wurtzite aluminium nitride, complex of carbon substituting for nitrogen and a vacant aluminum site (C_{N}–Va_{Al}), net spin 1 μB at charge +1 and 0 μB at charge 0, in a metastable form at charge +1 / HISS (remark: it has rearranged away from the named sites; one charge is never the lowest (negative U); the same atoms are lower as another defect; such values missed their lab check) / free-to-bound emission linewidth at 0 K (electron capture in charge state +1): 0.60 eV / photoluminescence linewidth at 0 K for recombination of a valence-band hole with the defect in charge state 0: 0.50 eV
alpha-Al2O3 (space group R-3c), As on O's site, net spin 0 μB at charge +3 and 1 μB at charge +2, in a metastable form at charge +2 / HISS (remark: it has rearranged away from the named sites; one charge is never the lowest (negative U); such values missed their lab check) / free-to-bound emission linewidth at 0 K (electron capture in charge state +3): 0.69 eV / photoluminescence linewidth at 0 K for recombination of a valence-band hole with the defect in charge state +2: 0.72 eV
monoclinic zirconium oxide (space group P2_1/c, monoclinic), iridium substituting for zirconium (Ir_{Zr}), net spin 2 μB at charge +1 and 1 μB at charge 0 / HISS (remark: the spin is unsure; the host also self-traps holes; such values missed their lab check) / photoluminescence linewidth at 0 K for recombination of a valence-band hole with the defect in charge state 0: 0.53 eV
zinc-blende GaAs (space group F-43m), Si on As's site next to a vacancy of As, net spin 0 μB at charge 0 and 1 μB at charge -1 / r²SCAN (remark: one charge is never the lowest (negative U); such values missed their lab check) / photoluminescence linewidth at 0 K for recombination of a valence-band hole with the defect in charge state -1: 0.12 eV